DFT results

Formula; Space group; Functional; Remark; Result
Ba3Re2O9; R-3m; HSE06; -; "maximum local moment m_max 0.34 Bohr magnetons; magnetic polarization J 0.00 T; energy gain of the FM state over the most stable alternative spin configuration -61.6 meV per magnetic atom"
BaScCo₃; C2/m; r2SCAN; the magnetic order is undecided; "maximum local moment m_max 1.82 Bohr magnetons; magnetic polarization J 0.37 T; spin polarization ratio at the Fermi energy (absolute value) 34 %; energy gain of the FM state over the most stable alternative spin configuration 2 meV per magnetic atom"